DFT results

1. heavily doped β-Ga₂O₃ (C2/m) in which Ta occupies 2.5% of the Ga positions (N_Ta = 9.5×10²⁰ cm⁻³), periodic array of neutral dopants, site beside 6 O, at the undoped r2SCAN lattice, no spin-orbit coupling: r2SCAN (remark: not checked against measurements) mean energy of the lowest majority-spin Ta d level in the conduction band (above the valence band edge) 3.37 eV, bottom of the lowest majority-spin Ta d level in the conduction band (above the valence band edge) 3.36 eV, top of the lowest majority-spin Ta d level in the conduction band (above the valence band edge) 3.43 eV, occupation of the lowest majority-spin Ta d state in the CB 100 %, share on Ta of the lowest majority-spin Ta d level in the conduction band 74 %
2. R3m-phase InGaZnO₄ doped on the In site at Ta/(Ta + In) = 25 at.% (3.1×10²¹ Ta atoms/cm³), crystal with Ga and Zn in separate layers, periodic array of neutral dopants, at the undoped r2SCAN lattice, no spin-orbit coupling: TASK on r²SCAN geometries (remark: not checked against measurements; dopant states pin the Fermi level, so the carrier count is an estimate) mean energy of the lowest majority-spin Ta d level in the conduction band (above the valence band edge) 3.41 eV, bottom of the lowest majority-spin Ta d level in the conduction band (above the valence band edge) 2.76 eV, top of the lowest majority-spin Ta d level in the conduction band (above the valence band edge) 3.72 eV, occupation of the lowest majority-spin Ta d state in the CB 100 %, share on Ta of the lowest majority-spin Ta d level in the conduction band 69 %